| formula | case | method | kinetic energy of the departing fragment along the normal (at 126.85 fs) [eV] | kinetic energy of the departing fragment along the normal (at 176.4 fs) [eV] | kinetic energy of the departing fragment along the normal (at 207.65 fs) [eV] |
|---|---|---|---|---|---|
| hydroxylated m-HfO2 (-111) with 2.3/nm² terminal OH and 2.3/nm² bridging OH, subsequently modified by replacing OH with Cl (0.8/nm²) | recoil ejection of Hf from the surface, kick along the outward normal to the Hf atom, which has 6 Hf-O and 1 Hf-Cl bonds to the surface and lies 1.91 Å below the highest atom, 1.31 nm² cell at 0 K, one trajectory after a recoil of 23.75 eV, the departing fragment being the kicked atoms with any ligands that hung on them, less any that have broken away | r2SCAN molecular dynamics | 0.90 | 2.25 | 2.54 |